DFT-PBE predicts that Al2PAs (R3m) has a mean electron mass of 0.33 m_e. DFT-PBEsol gives Zn3SeTe2 (I-4m2) (+2.4% uniaxial strain parallel to [001]) a mean electron mass of 0.08 m_e. DFT-PBEsol predicts that InBAl2As4 (Pm) (remark: doubtful) has a mean electron mass of 0.26 m_e. DFT-PBEsol gives ordered Ca0.5Ba0.5HfO3 (Amm2) (in the CaPbHf2O6 lattice) a mean electron mass of 0.56 m_e. DFT (r2SCAN) gives ordered BaZr0.5Ti0.5O3 (P4/mmm) a mean electron mass of 0.69 m_e. rev-vdW-DF2 predicts that ordered K0.5Li0.5TaO3 (R3) has a mean electron mass of 0.64 m_e. MS2 gives ScTaO4 (P-4m2) (on the lattice of VTaO4) (remark: doubtful) a mean electron mass of 0.66 m_e. revTPSS gives Zr6HfGeO16 (C2) a mean electron mass of 1.57 m_e. DFT (LDA) gives ordered BiSbS1.5Te1.5 (Cm) ((010)-plane biaxial strain: +1%) a mean electron mass of 0.17 m_e. DFT-PBEsol predicts that ordered Hf0.25Zr0.75O2 (I-42m) (P = 6 GPa) has a mean electron mass of 0.76 m_e. WC gives CdZnTe2 (P3m1) (+1.5% biaxial strain in the (0001) plane) a mean electron mass of 0.05 m_e. DFT-PBE predicts that HfZr2SiO8 (I-4) (remark: doubtful) has a mean electron mass of 2.93 m_e. PBE+D3 predicts that 14H-SiC (P3m1) (+1.5% biaxial strain in the (10-10) plane) has a mean electron mass of 0.47 m_e. As measured, unstrained SiC (α, P63mc) has an electron mass of 0.6 m_e (averaged effective mass). DFT (LDA) predicts that Zn2ScAl3O8 (Cm) (on the lattice of Zn2GaAl3O8) has a mean electron mass of 0.36 m_e. PBEsol+D3 predicts that ordered Al0.5In0.5GaO3 (P-3m1) (ε_biax = +1% in the (0001) plane, all other strains zero) has a mean electron mass of 0.23 m_e. DFT-PBEsol gives AlLa5O9 (R3) (remark: doubtful) a mean electron mass of 3.01 m_e. DFT-PBEsol gives ordered Mg0.4Zn0.6S0.8Se0.2 (R3m) ((0001)-plane biaxial strain: +4.5%) a mean electron mass of 0.17 m_e. r2SCAN+D3(BJ) gives Sn4Se5S3 (Cm) (+4.5% uniaxial strain along [001]) (remark: doubtful) a mean electron mass of 0.46 m_e. DFT (LDA) predicts that ordered Zr0.5Ti0.5O2 (Cm) ((001)-plane biaxial strain: +2%) has a mean electron mass of 1.00 m_e. optB88-vdW predicts that ZrPbO2Se (P4/mmm) (P = 7.5 GPa) has a mean electron mass of 0.12 m_e. revPBE+D3(BJ) gives AlIn2N3 (Cmc2_1) (ε_biax = -2.4% in the (100) plane, all other strains zero) a mean electron mass of 0.16 m_e. DFT-PBE gives a sheet of WSe2 a mean electron mass of 0.33 m_e. DFT (r2SCAN) predicts that rock-salt AgCl (Fm-3m) ((111)-plane biaxial strain: +2.4%) has a mean electron mass of 0.29 m_e. In experiments on unstrained AgCl (Fm-3m), the electron mass is 0.431 m_e (polaron mass, low temperature, cyclotron resonance). SCAN predicts that La2ScTaO7 (Cmmm) has a mean electron mass of 1.77 m_e. PBE+SOC gives a sheet of GeS2 a mean electron mass of 0.30 m_e. RPBE predicts that Li3SbO4 (Pmn21) has a mean electron mass of 0.59 m_e. DFT-PBEsol gives Ga2ZnS4 (I-4) (in the ZnGa2Se4 lattice) a mean electron mass of 0.20 m_e. DFT-PBEsol predicts that ferroelectric NbLiO3 (remark: doubtful) has a mean electron mass of 1.47 m_e. PBE+D3(BJ) predicts that Cs2CdPbBr6 (Fm-3m) (-1% biaxial strain in the (001) plane) has a mean electron mass of 0.26 m_e. DFT (r2SCAN) predicts that La2Ti2O7 (Cmc21) (+3% biaxial strain in the (001) plane) has a mean electron mass of 1.38 m_e. DFT-PBEsol predicts that ordered PbZr0.5Ti0.5O3 (P4mm) ((100)-plane biaxial strain: -2%) (remark: doubtful) has a mean electron mass of 0.45 m_e. DFT (r2SCAN) predicts that cubic GeTiO3 has a mean electron mass of 0.29 m_e.